When ordered ZnSe0.25Te0.25S0.5 in Cm is calculated with Stillinger-Weber (force field), the compression modulus is 86 GPa.

We ran HSEsol on a (11-20) slab of LaIrZn in P-6m2 (4.3 Å thick layer) (remark: doubtful: it includes the strain energy of another functional's geometry) and found that its surface formation energy is 0.9 J m-2.

We ran DFT-r2SCAN on a (100) slab of Pt8Ag in I4/mmm (15.1 Å thick layer) and found that its average nearest-neighbor distance is 2.693 Å, its distance between the top and bottom atomic planes of the slab is 13.62 Å and its closest atom–atom distance is 2.666 Å.

When Ta4SnC2P in P-6m2 is calculated with DFT-PBEsol (remark: without LO-TO splitting), the ω_max(Γ) is 664 cm^-1.

We ran vdW-DF3-opt1 on a lithium-for-magnesium substitution (Li_Mg) (site 1 of 2) in ordered Ba2.5Sr0.5Mg2 in P4/mmm (1 in every 16 substituted) and found that its density of states within about 0.4 eV of the Fermi energy is 1.117 states/eV per atom.

We ran DFT (LDA) on neutral potassium on the sodium site (K_Na) in CsKNaP in P-3m1 (32-atom host supercell, chemical potentials taken from the elemental phases) (remark: doubtful: it includes the strain energy of another functional's geometry) and found that its energy of formation is 0.2 eV.

We ran r²SCAN+D3(BJ) on a two-dimensional structure of cadmium(II) bromide in R-3m (4 layers thick) and found that its cleavage energy E_cl is 0.2 J m-2.

We ran DFT-HSE06 on a neutral H interstitial in AlB6N7 in C2 (56-atom cell, from the pure elements) and found that its energy of formation is 4.4 eV.